zinc-blende GaAs [F-43m], S on As's site next to a vacancy of Ga, charge -1, spin 1/2, about Cs symmetry, nucleus: As with 3 Ga at 2.43 to 2.47 Å, with the most spin, mean of 2 alike by r2SCAN on HSE06 geometries → ⁷⁵As NQCC 39.9 MHz, spin density integrated over the atom's Voronoi cell 0.240 electrons